{"compound": "OH-terminated amorphous Al2O3 (7.2 OH nm⁻²)", "system": "reaction [C4H9O3P]H* + HfCl4 → [C4H9O3P]HfCl3* + HCl at a full inhibitor layer of butylphosphonic acid (bound by BuPO3H2 + OH* → PC4H10O3* + H2O; 5.4 per nm²), less one molecule per cell,, 1.11 nm² cell, gas at 10 Pa", "method": "transition-state theory on ωB97M-V//r2SCAN+rVV10", "remark": "not checked against measurements; a chelated product may be lower; one patch of a glass that a learned potential made; the reference layer relaxed to a lower form; the slab has a lower form; with estimated vibrations", "log10 of net reaction events per site per second at 150 °C, disregarding competing reactions": 2.0, "log10 of net reaction events per site per second at 250 °C, disregarding competing reactions": 1.5, "log10 of net reaction events per site per second at 350 °C, disregarding competing reactions": 1.2}
{"compound": "silicon", "system": "substitutional carbon adjacent to interstitial hydrogen (C_{Si}–H_{i}), net spin 0 μB at charge +1 and 1 μB at charge 0", "method": "DFT-r2SCAN", "remark": "one charge would lose its carrier to a band; such energies were too low in their lab check", "vertical optical emission energy, conduction band to defect, charge +1 before capture [eV]": 0.72, "Franck-Condon photoionization energy for hole release from charge +1 [eV]": 0.06}
{"compound": "reaction cyclo[C(CH2CH3)CH2CH2CHCH]* → EtCpH* + H* on IrAl(110)", "system": "EtCpH: 1-ethylcyclopentadiene", "method": "non-spin-polarized r2SCAN+rVV10//rev-vdW-DF2", "remark": "the same calculation in rev-vdW-DF2 missed its lab check; these minima needn't be the lowest", "forward energy barrier measured from the nearest reactant-side minimum along the reaction path [eV]": 0.431, "activation energy for the back reaction from the local minimum just after the saddle point [eV]": 0.050}
{"compound": "oxygen interstitial (O_i) in amorphous In2O3", "system": "at a site where it rests at charge 0 as a peroxide ion, with O bonded to In at 2.13 Å, In at 2.21 Å, and O bonded to In at 2.18 Å, In at 2.28 Å", "method": "HISS", "remark": "a learned potential made the glass; not checked against measurements, and a related check on crystals missed; one site in one model", "(0/2-) transition level below the conduction band [eV]": 0.77, "(0/2-) transition level above the valence band [eV]": 2.11}
{"compound": "dissociative electron capture by gaseous COCl2 to give CCl2 + O⁻", "method": "ωB97M-V//ωB97X-D3(BJ)", "remark": "not checked against measurements", "0 K thermochemical threshold energy [eV]": 5.71}
{"compound": "bare Ru(0001)", "system": "butylamine adsorbed, 1.01 nm² cell", "method": "r2SCAN+rVV10", "minimum interatomic distance between N of the adsorbed molecule and Ru of the substrate surface [Å]": 2.21, "net Bader charge of the adsorbed molecule [e]": 0.09}
{"compound": "BN", "space_group": "F-43m", "system": "Zn on B's site, charge -1, no free-carrier scattering, 1e20 defects/cm³", "method": "PBEsol (partly with r2SCAN force constants) + T-matrix and Boltzmann transport", "remark": "the same calculation in r2SCAN missed its lab check on dopants that give free carriers; the defect's scattering is probably a little low", "reduction in lattice thermal conductivity at 300 K [%]": 59, "defect-induced thermal resistivity at 300 K [m K/kW]": 1.6}
{"compound": "gallium nitride", "system": "fluorine-for-nitrogen substitution adjacent to the gallium vacancy (F_{N}–V_{Ga}), charge 0, spin 1/2, about C1 symmetry, nucleus: N with 3 Ga at 1.92 to 1.93 Å, with the most spin", "method": "r2SCAN on HSE06 geometries", "quadrupolar coupling constant CQ for nitrogen-14 [MHz]": 3.60, "Voronoi spin population of the atom [electrons]": 0.779}
{"compound": "gaseous Mo(CO)(PMe3)", "system": "name: carbonyl(trimethylphosphine)molybdenum", "method": "ωB97M-V//ωB97X-D3(BJ)", "remark": "a ground state's spin is unsure; spin-contaminated", "contribution of molybdenum 5s atomic orbitals to the molecular orbital holding the excess electron in the relaxed anion [%]": 64, "contribution of molybdenum 4d atomic orbitals to the molecular orbital holding the excess electron in the relaxed anion [%]": 8, "share of the attached electron's orbital in the relaxed anion not accounted for by the isolated atoms' occupied shells [%]": 21, "root-mean-square radius of the excess electron's orbital at the optimized anion geometry [Å]": 2.7}
{"compound": "alpha-quartz germania", "space_group": "P3121", "system": "interstitial nitrogen (N_{i}) diffusion, path: the lowest for long-range travel, charge -1", "method": "DFT-HSE06", "remark": "a rival form or path lies close; not checked against measurements", "lowest principal component of the activation elastic dipole tensor, transition state minus the orientation average of the ground state (positive if the crystal expands) [eV]": -6.5, "middle eigenvalue of ΔP = P_saddle − ⟨P_ground state⟩, with ⟨ ⟩ the average over orientations (positive for lattice expansion) [eV]": -2.0, "largest principal value of the saddle-point elastic dipole tensor relative to the orientationally averaged ground-state dipole tensor (positive for lattice expansion) [eV]": 2.8}
{"compound": "the reaction Ti(CH3)Cl* → Ti(CH3)* + Cl* on Si-terminated C49-TiSi2(021) (axes a < c < b)", "method": "optB88-vdW//rev-vdW-DF2", "remark": "the same calculation in rev-vdW-DF2 missed its lab check", "forward activation barrier from the adsorbed reactant [eV]": 0.81}
{"compound": "aqueous cleavage of the Si-O bond of Si(OCH3)2(CH=CH2)-OCH3 by acid hydrolysis with H3O⁺", "system": "3 further explicit waters, etchant at 1 mol/L, associative path", "method": "ωB97M-V/SMD//B3LYP-D4", "remark": "this method missed its lab check; probably too high, as the hydronium must stay beside the bond", "maximum Gibbs energy rise from the reactants or any minimum to a later transition state at 25 °C [kJ mol⁻¹]": 76.9, "log10 of the Eyring rate constant per bond (s⁻¹) at 25 °C and 1 M etchant": -0.7, "log_10 of the second-order transition-state theory rate constant per bond in M⁻¹ s⁻¹ (25 °C, dilute limit)": -0.7}
{"compound": "gas-phase DEA channel SiF3(NiPr2) + e⁻ → SiF3 + NiPr2⁻", "method": "r2SCAN-D4//ωB97X-D3(BJ)", "remark": "not checked against measurements", "0 K thermochemical threshold energy [eV]": 3.50}
{"compound": "an isolated pair of neutral Ar and Tl atoms", "system": "lowest electronic state found, the interaction energy over the bare nuclei's repulsion", "method": "scalar-relativistic r2SCAN", "remark": "not checked against measurements; lacks spin-orbit coupling, which matters here", "screening function at an interatomic distance of 1 Å": 0.00823, "screening function at an interatomic distance of 1.1 Å": 0.00607, "screening function at an interatomic distance of 1.2 Å": 0.00452, "screening function at an interatomic distance of 1.3 Å": 0.00337, "screening function at an interatomic distance of 1.4 Å": 0.00252, "screening function at an interatomic distance of 1.5 Å": 0.00189}
{"compound": "the reaction MoI3* → MoI2* + I* on Mo(111)", "method": "rev-vdW-DF2", "remark": "this method puts whole depositions too far uphill", "energy change of the surface reaction, each species adsorbed on its own [eV]": 0.02}
{"compound": "V_S near the a-SiO2/1L-MoS2 interface", "system": "1.5 Å into the monolayer MoS2 from interface 2, at a site bonded to 3 Mo", "method": "HSE06+D3(BJ)", "remark": "one site in one model; shallow levels aren't counted; a nearby site is lower; the defect moves or rebonds away from this site; a broken-symmetry spin state", "thermodynamically stable charge state for a Fermi energy at the VBM of single-layer MoS2 [e]": 1, "stable defect charge at EC − EF = 0 in 1L MoS2 [e]": -1}
{"compound": "Sn-vacancy defect in suspended monolayer SnSe with the puckered, black-phosphorus-like structure", "method": "rev-vdW-DF2", "remark": "depends on the cell's size; one charge is never the lowest in HSE06 (negative U); such values missed their lab check", "(0/1-) acceptor level above the valence band [eV]": -0.08, "(0/1-) acceptor level below the conduction band [eV]": 1.09, "absolute (0/-1) transition level (vacuum level = 0) [eV]": -4.61}
{"compound": "neutral hydrolysis of the Si-N bond in the silicon oxynitride cluster model Si(OSiH3)(NH2)2-NHSiH3 in water", "system": "3 further explicit waters, in pure water, associative path", "method": "ωB97M-V/C-PCM//B3LYP-D4", "remark": "this method missed its lab check; ωB97M-V's Si-N barriers are far below those from measured etch rates", "maximum Gibbs energy rise from the reactants or any minimum to a later transition state at 25 °C [kJ mol⁻¹]": 86.5, "log10 of the pseudo-first-order Eyring rate constant per bond in s⁻¹ at 25 °C in pure water": -2.4}
{"compound": "gaseous CoF(CO)3", "system": "name: tricarbonylfluorocobalt", "method": "PBE0-D3(BJ)//ωB97X-D3(BJ)", "remark": "not checked against measurements; the double hybrid and the other functionals disagree; a ground state's spin is unsure", "EA_vert [eV]": 1.02}
{"compound": "gas-phase reaction Y(NMe2)3 → Y(NMe2)2 + NMe2", "method": "r2SCAN-D4//PBE0-D3(BJ)", "remark": "not checked against measurements", "bond dissociation enthalpy (BDE) at 298 K [kJ mol⁻¹]": 317.1}
{"compound": "Zn grain-boundary diffusion in fcc Cu along the Σ5 (210)[001] symmetric tilt boundary", "method": "DFT-PBEsol", "remark": "the same calculation in r2SCAN missed its lab check; may depend on the cell's width", "Ea along [001], with any defect formation energy included [eV]": 0.83, "activation energy difference relative to bulk diffusion, along the easiest direction [eV]": -1.18, "difference between grain-boundary and bulk activation energies plus segregation energy (lowest-barrier direction) [eV]": -1.35}
{"compound": "an isolated pair of neutral Pb and Bi atoms", "system": "lowest electronic state found, classical scattering by the repulsive part of the potential, by centre-of-mass energy", "method": "scalar-relativistic CCSD(T)", "remark": "not checked against measurements", "cross section for momentum transfer at an energy of 100 eV [Å²]": 6.45, "cross section for momentum transfer at an energy of 300 eV [Å²]": 4.34}
{"compound": "Ru solute atom at the Σ3 (112) symmetric tilt grain boundary about [1-10] in fcc Rh", "system": "one solute atom per 0.71 nm²", "method": "RPBE", "remark": "the same calculation in r2SCAN missed its lab check", "E_seg at the most favorable segregation site, relative to a substitutional site in bulk Rh (negative if bound) [eV]": -0.02}
{"compound": "IGZO", "space_group": "P2/m", "system": "indium vacancy (V_{In}), Ga and Zn ordered in rows, charge -1, spin 1, on the In site with 6 O at a mean 2.19 Å, about C2h symmetry, nucleus: Ga with 5 O at 1.87 to 2.17 Å, 3.7 Å from the atom with the most spin, mean of 4 alike", "method": "r2SCAN on HSE06 geometries", "remark": "this charge is never the stable one", "⁶⁹Ga quadrupole coupling constant [MHz]": 9.56, "Voronoi spin population of the atom [electrons]": -0.001}
{"compound": "free-standing (100) slab of monoclinic (P21/c) HfO2 with 6 cation layers", "system": "with 1 H2O taken up on each face per 27 Å² cell", "method": "r2SCAN+rVV10", "remark": "the same calculation in HSE06 missed its lab check; sensitive to the arrangement of H; the k-mesh can miss a band edge", "ionisation energy I from bulk Ev (mean of top and bottom faces) [eV]": 6.93}
{"compound": "SiBr2I + I⁺ + 2e⁻ channel in the electron ionization of gas-phase SiBr2I2", "method": "B2GP-PLYP-D3(BJ)//ωB97X-D3(BJ)", "remark": "not checked against measurements", "0 K thermochemical threshold energy [eV]": 13.16}
{"compound": "Mg-substituted Pbca ZrO2 (antipolar orthorhombic), Mg/(all cations) = 3.12%, compensating O vacancy site fraction = 1.56%", "system": "clamped to the polar phase's (001) plane at -1% biaxial strain, in its own lowest orientation, one quasi-random Zr31MgO63 cell", "method": "HSE06 on r2SCAN+rVV10 geometries", "remark": "not checked against measurements", "total energy relative to the ferroelectric orthorhombic (Pca2_1) film [meV per formula unit]": -10.0}
{"compound": "one N atom replacing one O atom in amorphous In-Ga-Zn oxide (In:Ga:Zn atomic ratio 4:1:1)", "system": "Fermi level at the conduction band minimum, against ½N2 and ½O2", "method": "DFT-HSE06", "remark": "a learned potential made the glass; not checked against measurements, and a related check on crystals missed", "σ of the defect formation energy E^f over all sampled sites for q = +1 [eV]": 0.36, "σ of the defect formation energy E^f over all sampled sites for q = -1 [eV]": 0.24}
{"compound": "TaNiAs", "space_group": "Pnma", "system": "r2SCAN structure, axes b < a < c", "method": "DFT-HSE06", "G/A (ballistic) across (001) [×10¹⁵ S/m²]": 0.134, "G/A (ballistic) across (100) [×10¹⁵ S/m²]": 0.141, "G/A (ballistic) across (010) [×10¹⁵ S/m²]": 0.137, "G/A (ballistic) across (110) [×10¹⁵ S/m²]": 0.139, "G/A (ballistic) across (101) [×10¹⁵ S/m²]": 0.143, "G/A (ballistic) across (011) [×10¹⁵ S/m²]": 0.136}
{"compound": "quartz (silica)", "space_group": "P3221", "system": "arsenic-for-silicon substitution adjacent to a carbon-for-oxygen substitution (As_{Si}–C_{O}), charge -1", "method": "DFT-r2SCAN", "Bader charge on a single O atom at 2.0 Å from the defect centre [e]": -1.38, "2-atom average of the O net atomic charge (Bader) at 2.2 Å from the defect center [e]": -1.42, "Bader charge on a single Si atom at 2.3 Å from the defect centre [e]": 3.10, "Bader charge on a single O atom at 3.1 Å from the defect centre [e]": -1.62, "Bader charge on a single Si atom at 3.3 Å from the defect centre [e]": 3.22, "Bader charge on a single Si atom at 3.4 Å from the defect centre [e]": 3.21}
{"compound": "4H-silicon carbide", "system": "interstitial tungsten (W_{i}), net spin 1 μB at charge +1 and 0 μB at charge 0", "method": "HISS", "remark": "such values missed their lab check", "emission FWHM at 0 K for electron capture in charge state +1 [eV]": 0.34, "emission FWHM at 0 K for hole capture in charge state 0 [eV]": 0.39}
{"compound": "N_O in amorphous In-Zn oxide (In:Zn = 5:1)", "system": "at an O site originally bonded to Zn at 1.93 Å, In at 2.10 Å, In at 2.14 Å", "method": "DFT-HSE06", "remark": "a learned potential made the glass; not checked against measurements, and a related check on crystals missed; one site in one model", "(1+/1-) transition level above the valence band [eV]": 2.08}